Simulation summary

DFT (PBEsol) predicts that BPSe4 (space group I-4) has a bulk modulus of 30 GPa.
HSE06 hybrid DFT predicts that Al2BP3 (space group No. 119) (uniaxially strained by +1% along [100]) has a calculated band gap of 1.5 eV.
LDA (VWN) gives ScInAlN3 (scandium indium aluminum nitride) (space group No. 156) an electron effective mass of 0.52 electron masses.
DFT (PBE) gives delta-TiN a density of states within about 0.2 eV of the Fermi level of 0.431 states/eV per atom, a mean Fermi velocity of 6.907 10⁵ m/s, a Drude plasma energy (mean over directions) of 7.624 eV and a resistivity times mean free path, ρλ (mean over directions) of 6.061 10⁻¹⁶ Ω m². Experiment gives it a plasma energy of 7 eV.